According to DFT (r2SCAN), FrSc5S8 [C2/m] has a CBM effective mass of 1.30 m0.
According to r2SCAN+U+rVV10, CsFeCrCl6 [C2] has a CBM effective mass of 39.00 m0.
According to DFT (r2SCAN), Li3BiZn2O6 [C2/m] has a CBM effective mass of 0.51 m0.
At the DFT (r2SCAN) level, Ba3SnO5 [I4/mcm] shows a CBM effective mass of 0.49 m0.
According to DFT (r2SCAN), KLiZnH4 [P63] has a CBM effective mass of 1.10 m0.
At the r2SCAN+rVV10 level, K2Li2TeSe [P4mm] shows a CBM effective mass of 0.31 m0.
According to r2SCAN+rVV10, TmOCl [R-3m] has a CBM effective mass of 1.30 m0.
According to DFT (r2SCAN), Zr2Ni2InSb [Pm] has a CBM effective mass of 0.68 m0.